## cubic Ca2AlNbO6 (Fm-3m)
DD-r²SCANH with spin-orbit coupling results
DD-r2SCANH minimum direct gap minus fundamental gap: 0.00 eV

## La31Bi (Pm-3m)
r2SCAN results
enthalpy of formation: -0.05 eV per atom

## tetragonal Sc2Ni3P4 (P-4m2), (103) surface plane
r2SCAN results
remark: on the NiP side of (103), next to Sc
dissociation barrier of adsorbed H2 (r2SCAN): 0.36 eV
r²SCAN barrier height Eb for dissociative chemisorption of gaseous H2: 0.05 eV
r²SCAN transition state energy for dissociative chemisorption of H2: 0.05 eV

## trigonal Nb2W3Mo4 (P-3m1), (10-10) surface plane
r2SCAN results
E_surf: 3.32 J/m²

## orthorhombic GaTeCl (Pnnm)
r²SCAN+rVV10 results
magnetic moment: 0.00 μB/atom

## orthorhombic Y2MoO5 (Pnma)
r²SCAN+U results
shear modulus: 110 GPa
Young's modulus E: 279 GPa

## hexagonal SmCuGe (P6_3/mmc)
r2SCAN results
cell volume per atom: 20.0 Å3/atom

## triclinic RhHf7O16 (P1)
r2SCAN results
shear modulus: 87 GPa
Young's modulus E: 215 GPa

## Zr3Ta2C5 (R-3m), interstitial O
r2SCAN results
change in total magnetic moment of the cell on adding one O atom: 0.00 Bohr magnetons

## Tb2Pd5Ge2 (P4/mmm), (112) surface, slab: large
RPBE results
DFT-RPBE adsorption energy E_ads of O: -0.19 eV
RPBE-calculated adsorption energy E_ads for CO: -1.35 eV
E_ads(O) − E_ads(CO) (RPBE): 1.164 eV

## triclinic Hg7Cd8ReTe8S8 (P1)
r²SCAN+rVV10 results
magnetic moment: 0.09 μB/atom

## hexagonal TaW7Se16 (P-6m2)
r²SCAN+rVV10 results
enthalpy of formation: -0.65 eV per atom

## tetragonal ZnAlBS4 (I-4)
r2SCAN results
CB to CB+1 separation ΔE at the CBM k-point: 0.30 eV
smallest energy separation to the next band among states near the valence band maximum: 0.22 eV
effective hole mass mh* along the direction of smallest mass: 1.34 m_0
highest hole effective mass in any crystal direction: 1.96 m_0
absolute VBM offset between spin channels: 0.00 eV
splitting between the top two valence bands at the VBM: 0.87 eV

## cubic Sr2AuSb (Fm-3m)
r²SCAN+rVV10 results
magnetic moment: 0.00 μB/atom

## orthorhombic Zn2NBr (Pna2_1)
r²SCAN+rVV10 results
K0: 56 GPa

## θ-CuAl2, B in an interstitial position (B_i)
r2SCAN results
B binding energy (one added atom): -1.04 eV
relaxation volume of one B interstitial: 8.3 Å^3
change in total magnetic moment of the cell on adding one B atom: 0.00 Bohr magnetons

## monoclinic BiWSbO6 (C2)
r2SCAN results
magnetic moment: 0.00 μB/atom

## PbPd3P16F48 (I-4m2)
r²SCAN+rVV10 results
remark: the magnetic order is undecided
maximum local moment m_max: 0.40 Bohr magnetons
magnetisation μ0M: 0.02 T

## monoclinic Ba2Bi2O5 (P2_1/c), substitutional Mg impurity at the Bi site (MgBi)
r²SCAN, against HSE06's band edges results
donor ionization energy: 2.18 eV
deepest defect energy level (above the VBM or below the CBM, whichever is closer): 0.76 eV
Mg acceptor binding energy measured from the VBM: 0.76 eV

## rhombohedral Nd4C2O (R-3m)
r²SCAN+D4 results
barrier height for layer gliding: 1.70 meV Å⁻²
sliding barrier ΔE_slide (larger value if there are two inequivalent gaps): 1.70 meV Å⁻²

## Pd5Al2 (Ibam)
r2SCAN results
enthalpy of formation: -0.69 eV per atom

## tetragonal LaAgSb2 (P4/nmm), neutral La vacancy (VLa)
r²SCAN+rVV10 results
vacancy-induced Δμ_tot: 0.00 Bohr magnetons

## YCuSb2 (P4/nmm)
r²SCAN+rVV10 results
ρ_calc: 7.30 g/cm3
formation energy with respect to competing phases: -6 meV atom⁻¹
cohesive energy per atom: 4.23 eV per atom
N(EF): 0.30 per eV per atom

## orthorhombic CaIrGa (Pnma), (101) surface plane
the study of adsorption in HSE06 (starting from r²SCAN's structures) results
oxygen adsorption energy calculated with the HSE06 hybrid functional: -0.64 eV
carbon adsorption energy calculated with the HSE06 hybrid functional: 2.21 eV
E_ads(C) − E_ads(O) (HSE06): 2.853 eV